Simulation summary

monoclinic Fe₃Na₈S₈ in #5 / r2SCAN / formation energy with respect to competing phases 22 meV atom⁻¹
cubic AgCMn₃ in #221 / r2SCAN / formation energy with respect to competing phases 22 meV atom⁻¹ / density of states at the Fermi level 0.31 per eV per atom